Computed values

Q: What does AM05 give for trigonal BaGa2Au3 (P-3m1) (remark: doubtful: it includes the strain energy of another functional's geometry)?
A: The energy of formation is -0.47 eV/atom.

Task: estimate the PW91 result for hexagonal MoP (11-20) (6.4 Å thin film).
Answer: work function 4.59 eV

Task: estimate the optB88-vdW result for a neutral S-on-Se antisite (site 1 of 3) in Ta2W2S5Se3 (Cm) (24-atom cell, from the pure elements) (remark: doubtful: it includes the strain energy of another functional's geometry).
Answer: defect formation energy -0.97 eV

Q: What does HSE06@PBE give for triclinic RuP4 (0 0 1) (18.6 Å thin film)?
A: The computed smallest direct gap is 1.176 eV.
Experiment gives bulk RuP4 (h, triclinic, P-1) a band gap of 0.64 eV (powder, 400 to 550 K, thermal gap, twice the resistivity activation energy, resistivity vs temperature).